Pb5S2Se2Te (Amm2) | PBE0 (remark: doubtful: it includes the strain energy of another functional's geometry) | energy relative to the I4mm order with 60% unlike pairs: 3.962 meV/atom